## Si$_3$C$_2$Sn (I$\bar{4}$m2)
PBEsol results
average DOS within approximately ±0.2 eV of the Fermi level: 0.259 states/eV per atom

## TaWCo6 (P-6m2), -0.75% biaxial strain in the (11-20) plane
AM05 results
average DOS within approximately ±0.2 eV of the Fermi level: 0.961 states/eV per atom

## NiAs-type MoN, +4.5% shear strain between [11-20] and [0001]
LDA results
average DOS within approximately ±0.2 eV of the Fermi level: 0.462 states/eV per atom
⟨v$_F$⟩: 6.921 10⁵ m/s
strain energy E$_s$: 19.16 meV atom⁻¹
shear stress component: 13.85 GPa

## Bi2Te3-type In$_2$Te$_3$ (R$\bar{3}$m)
LDA results
average DOS within approximately ±0.2 eV of the Fermi level: 0.293 states/eV per atom

## SiAs2CSe5 (P3m1), on the lattice of GeAs2CSe5
LDA results
remark: doubtful
average DOS within approximately ±0.2 eV of the Fermi level: 0.273 states/eV per atom

## platinum germanide Pt$_2$Ge (P6$_3$/mmc)
r2SCAN results
average DOS within approximately ±0.2 eV of the Fermi level: 0.443 states/eV per atom

## intermetallic La$_2$Ag$_4$PbGa (R$\bar{3}$m)
PBEsol results
average DOS within approximately ±0.2 eV of the Fermi level: 0.289 states/eV per atom

## niobium molybdenum chromium nitride Nb$_3$MoCrN$_5$ (P3m1), at 9 GPa
r2SCAN results
average DOS within approximately ±0.2 eV of the Fermi level: 0.415 states/eV per atom

## AlTaCSi (R3m)
revTPSS results
average DOS within approximately ±0.2 eV of the Fermi level: 0.254 states/eV per atom
⟨v$_F$⟩: 6.533 10⁵ m/s

## Sn$_5$C$_4$Ge (P3m1)
TPSS results
average DOS within approximately ±0.2 eV of the Fermi level: 0.344 states/eV per atom

## CsCl-type AgSc
r2SCAN results
average DOS within approximately ±0.2 eV of the Fermi level: 0.709 states/eV per atom
⟨v$_F$⟩: 5.291 10⁵ m/s

## Ag2CuAl2 (I4/mmm)
revPBE results
average DOS within approximately ±0.2 eV of the Fermi level: 0.191 states/eV per atom

## PbSiGe$_2$ (R3m), +0.8% uniaxial strain along [0001]
LAK results
average DOS within approximately ±0.2 eV of the Fermi level: 0.115 states/eV per atom

## α-Ti$_2$O$_3$, +1% biaxial strain in the (10-10) plane
GFN1-xTB (tight binding) results
average DOS within approximately ±0.2 eV of the Fermi level: 1.855 states/eV per atom
strain energy E$_s$: 1.730 meV atom⁻¹
mean in-plane stress σ$_∥$ (positive = tensile): 2.106 GPa

## intermetallic Li$_2$RhIn (F$\bar{4}$3m), at 5 GPa
r2SCAN+SOC results
average DOS within approximately ±0.2 eV of the Fermi level: 0.329 states/eV per atom
⟨v$_F$⟩: 8.099 10⁵ m/s

## vanadium tantalum phosphide VTa$_3$P$_4$ (Pmm2)
PBE results
average DOS within approximately ±0.2 eV of the Fermi level: 0.192 states/eV per atom